First-principles data

Crystal & Space group & Case & Functional & Remark & Indium-115 quadrupole coupling constant eQV_zz/h [MHz] \\
\hline
bixbyite In₂O₃ & Ia3̄, cubic & Ga_In–Ga_In, charge +1, spin 1/2, on the In site with 6 O at a mean 2.18 Å and the In site with 6 O at a mean 2.19 Å, about C1 symmetry, nucleus: In with 6 O at 2.13 to 2.27 Å, 4.78 Å from the atom with the most spin & DD-PBE0 on HSE06 geometries & the sign means little, as η is near 1 & 101 \\